formula  case  theory  remark  Seebeck coefficient (1e+18 cm⁻³ doping, 600 K) [μV/K]  Seebeck coefficient (1e+19 cm⁻³ doping, 600 K) [μV/K]  Seebeck coefficient (1e+20 cm⁻³ doping, 600 K) [μV/K]  Seebeck coefficient (1e+21 cm⁻³ doping, 600 K) [μV/K]
paracelsian (barium aluminosilicate)  holes  HSE06+SOC  The holes are so heavy that they may hop rather than move in bands, which the calculation assumes  838  639  441  244